Computed values

According to DFT (PBEsol), orthorhombic EuZnSi (space group Immm) (-1.6% biaxial strain in the (100) plane) has a magnetization M of 2.3 Bohr magnetons per atom.
According to DFT (PBE), Ge2N2O (space group Cc) has an electron effective mass of 0.15 m_0.
At the PBE+U level, Zn4InMnO7 (space group P63/mmc) shows a formation enthalpy of -1.9 eV/atom.
At the DFT (PBE) level, RhNiAl2 (space group P4/mmm) (at 4.5 GPa) (remark: without LO-TO splitting) shows a highest-frequency Γ mode without LO–TO splitting of 401 cm⁻¹.
According to DFT (PBEsol), dolomite-type BaB$_2$TiO$_6$ has a theoretical electronic band gap of 2.6 eV.
At the DFT (PBE) level, rhombohedral MoCu$_5$ (space group R$\bar{3}$c) shows an average DOS within approximately ±0.4 eV of the Fermi level of 0.760 states/eV per atom.
According to AM05, trigonal MgZnPI (space group P3m1) (+1.6% biaxial strain in the (0001) plane, other dimensions held) (remark: without LO-TO splitting) has a highest-frequency Γ mode without LO–TO splitting of 377 cm⁻¹.
According to DFT (PBE), rock-salt TiN (space group Fm-3m) has a crystal density of 5.356 g/cm³, a mean nearest-neighbour distance of 2.125 angstrom, a lattice parameter a of 4.249 angstrom and a ⟨d$_{NN}$⟩ (Ti site, 6-fold coordination) of 2.125 angstrom. Measurements on it find a density of 5.4 g/cm³ (face-centred cubic, 298 K) and a = 4.23 Å.
At the LDA (VWN) level, hexagonal TiP (space group P6$_3$/mmc) shows an average DOS within approximately ±0.4 eV of the Fermi level of 0.876 states/eV per atom and a highest spin magnetic moment among all atomic sites of 0.000 μB.
According to PET-OMat-S (machine-learned potential), tetragonal CuZn$_2$InSe$_4$ (space group I$\bar{4}$2m) has a formation enthalpy of -0.6 eV/atom.
According to DFT-LDA, Mg3Zn2S5 (space group I4/mmm) has a formation enthalpy of -1.2 eV/atom.
According to PBE+U, Na6Fe5Ag2O10 (space group P1) has a highest spin magnetic moment among all atomic sites of 3.730 μB.
According to PET-OMat-S (machine-learned potential), Ga4Sb3P (space group P-43m) (+0.5% biaxial strain in the (001) plane) has a cell volume per atom of 28 Å³ per atom.
According to r2SCAN+rVV10, a two-dimensional crystal of WSe$_2$ (-0.5% biaxial strain in its plane) has a hole effective mass (harmonic mean over directions) of 0.425 m_0, a strain energy of 0.837 meV per atom and an average in-plane stress (tensile positive) of -0.808 N/m.
At the DFT (PBE) level, tetragonal CoNi$_2$Si$_6$ (space group I4/mmm) shows an average DOS within approximately ±0.2 eV of the Fermi level of 0.163 states/eV per atom.
At the DFT (PBEsol) level, trigonal ordered Sn$_{0.4375}$Ge$_{0.125}$Si$_{0.4375}$ (space group P3m1) (at 4 GPa) shows a cell volume per atom of 25 Å³ per atom.